With v2-sregTM, we obtain for eta-AuSn4 [Ccce, #68] a theoretical band gap of 0.00 eV.
With DFT (PBEsol), we obtain for Cu8AgAu intermetallic [P2/m, #10] a theoretical band gap of 0.00 eV.
With HSEsol, we obtain for ScHfSb [P4/nmm] a theoretical band gap of 0.00 eV.
Calculations on ordered CdS0.5Te0.5 [R3m, #160] (R3m-type order, 12% pairs of dissimilar atoms) with BEEF-vdW yield a theoretical band gap of 0.00 eV.